vitreous Zr$_2$Al$_2$O$_7$, one N2 molecule
functional: r2SCAN+rVV10
remark: not checked against measurements; a learned potential made the glass; for the intact gas, which may also react with the glass
solution energy at the lowest site (from the free gas, negative if bound, median over 5 cells): 1.08 eV
solution energy at the lowest site with zero-point energy (from the free gas, negative if bound, median over 5 cells): 1.16 eV

vitreous As$_2$Se$_3$, one CO2 molecule
functional: PBE0-D3(BJ) on r2SCAN+rVV10 geometries
remark: not checked against measurements; a learned potential made the glass
solution energy at the lowest site (from the free gas, negative if bound, median over 5 cells): -0.28 eV

vitreous CaMgSi$_2$O$_6$, one He atom
functional: PBE0-D3(BJ) on r2SCAN+rVV10 geometries
remark: not checked against measurements; a learned potential made the glass
solution energy at the lowest site (from the free gas, negative if bound, median over 5 cells): 0.05 eV

vitreous LaAlO$_3$, one H2O molecule
functional: r2SCAN+rVV10
remark: not checked against measurements; a learned potential made the glass; for the intact gas, which may also react with the glass; in some cells a lower site may be missing, or a structure isn't fully relaxed
solution energy at the lowest site (from the free gas, negative if bound, median over 5 cells): -1.06 eV
solution energy at the lowest site with zero-point energy (from the free gas, negative if bound, median over 5 cells): -0.95 eV